Formula	Space group	Case	Functional	Remark	γ_surf [J m⁻²]
Au3Ag3Al2	P-62m, No. 189	(10-10) surface, 12.5 Å slab	LDA	doubtful: it includes the strain energy of another functional's geometry	1.6